PBE0 run on Bi2SiO5 (Cmc2_1) finished: computed lowest direct bandgap = 4.77 eV, computed electronic band gap Eg with SOC included = 4.45 eV, density ρ = 7.76 g cm⁻³, energy relative to competing phases = 22 meV/atom
DFT-r2SCAN run on Sc9Ni5Ge8 (Immm) finished: cell volume per atom = 16.9 Å3/atom